DFT results

PBE+D4 run on (110) AlN surface (space group No. 225), 22.9 Å thick film finished: E_vac − E_VBM = 4.53 eV [measured: AlN (P63mc): ionisation energy = 9.5 eV (air-exposed epitaxial film, unchanged after sputter and anneal, synchrotron ARUPS)]
DFT (PBEsol) run on (11-20) Al2NP surface (space group No. 160), 6.9 Å thick film finished: E_vac − E_VBM = 5.27 eV
MACE-MPA-0 (machine-learned potential) run on (110) IrCu surface (space group No. 123), 15.0 Å thick film finished: surface energy = 1.90 J/m²
DFT (PBEsol) run on (001) HfZr2N3 surface (space group No. 71), 9.6 Å thick film finished: surface energy = 2.77 J/m²
DFT (PBEsol) run on Pb5S3SeTe (space group R3m) finished: a = 4.277 Å, lattice constant c = 52.34 Å
DFT (r2SCAN) run on (010) Mg2ZnSi3N6 surface (space group No. 8), 13.8 Å thick film finished: E_vac − E_VBM = 4.57 eV
DFT (PBEsol) run on zinc-blende GaAs, neutral interstitial hydrogen, 32-atom cell, Ga-rich growth conditions (remark: doubtful) finished: defect formation energy = 1.74 eV
DFT (PBEsol) run on NbCrAlC (space group No. 187) finished: mean atomic volume = 12.6 Å^3/atom
DFT (PBE) run on (11-20) Cs4PBr surface (space group No. 166), 9.4 Å thick film finished: E_vac − E_VBM = 1.93 eV
DFT (PBE) run on ZnBi (space group No. 61), bismuth-site lead, with 12.5% lead finished: density of states within about 0.4 eV of the Fermi energy = 0.273 states/eV per atom
PBE+D3(BJ) run on Mo3SSe3Te2 (space group Cm) finished: mean atomic volume = 21.1 Å^3/atom
MACE-MPA-0 (machine-learned potential) run on (11-20) Cu2InAlSe4 surface (space group No. 164), 3.9 Å thick film finished: surface energy = 0.04 J/m²
HSE03 run on (001) pyrite-type SnO2 surface, 10.2 Å thick film finished: calculated bandgap energy = 1.72 eV [measured: bulk SnO2 (P42/mnm): band gap = 3.6 eV (bulk)]
DFT (PBEsol) run on HfZrN2 (space group P-6m2) (remark: doubtful) finished: mean Fermi velocity ⟨vF⟩ = 5.716 10⁵ m/s
BLYP+D3(BJ) run on InP, slab model of the (110) surface, about 12 Å thick, with antimony in place of the outermost phosphorus finished: electron affinity = 3.27 eV
DFT (r2SCAN) run on SnSi3 (space group No. 42) finished: a = 4.027 Å, cell parameter along the b axis = 9.646 Å, lattice constant c = 10.18 Å, theoretical density = 3.408 g/cc, average nearest-neighbor distance = 2.420 Å, smallest separation between two non-hydrogen atoms = 2.375 Å